orthorhombic scandium(III) molybdate, (100) surface; r2SCAN meta-GGA; ionization energy 8.46 eV
Bi2In3S7 (Cmc21), (100) surface; r2SCAN+rVV10; ionization energy 5.59 eV
PbTi₂O₆ (P-31m), (10-11) surface; r2SCAN+rVV10; ionization energy 7.68 eV
RhTiVO₆ (P4₂nm), (110) surface; r2SCAN+U; ionization energy 6.42 eV